DFT results

* CuAlCr₄S₈ (space group I-4m2), Sb_{S} center (next to 3 Cr and 1 Cu), 1 out of 16: PBE unit cell dimension a 7.101 Å, c 9.983 Å, mean distance between the dopant and its 4 nearest neighbours 2.595 Å, relative change in mean atomic volume 1.784 %
* simple cubic Ge (space group Pm-3m): PBE unit cell dimension a 2.709 Å
* TiPtSe₄ (space group P-3m1), As_{Se} center (next to 3 Ti), with 25% arsenic: PBE+D3(BJ) unit cell dimension a 3.605 Å, c 10.62 Å, mean distance between the dopant and its 3 nearest neighbours 2.601 Å, relative change in mean atomic volume -3.457 %
* GaAlO₃ (space group R-3), Hg_{Ga} center, 1 out of 8: PBEsol unit cell dimension a 4.930 Å, c 13.36 Å, mean distance between the dopant and its 6 nearest neighbours 2.226 Å, relative change in mean atomic volume 2.761 %
* In2Ga2STe3 (space group P3m1), Cd substituting for In (next to 1 In and 3 Te), 1 in 8: r2SCAN+D3(BJ) unit cell dimension a 4.071 Å, c 16.95 Å, mean distance between the dopant and its 4 nearest neighbours 2.787 Å, relative change in mean atomic volume -1.466 %
* In₃P₂As (space group Imm2): PBE unit cell dimension a 4.259 Å, b-axis length 12.77 Å, c 6.016 Å, density ρ 4.885 g cm⁻³, mean nearest-neighbour distance 2.590 Å, minimum interatomic distance 2.577 Å
* Sc2AlN3 (space group P2/m): PBE unit cell dimension a 5.400 Å, b-axis length 3.106 Å, c 7.606 Å, conventional unit cell angle β 90.33 °
* CoNiSi₄ (space group P4/nmm), As_{Si} center (next to 4 Co), 1 out of 32: LDA unit cell dimension a 3.765 Å, c 10.63 Å, mean distance between the dopant and its 4 nearest neighbours 2.322 Å, relative change in mean atomic volume 0.724 %